formula, symmetry, functional, computed maximum bandgap in the neighbourhood of the Fermi energy [eV], computed energy of the lowest unoccupied state relative to the highest occupied state [eV]
SnSi₂CGe₂, P3m1, PBE0, 0.839, 0.839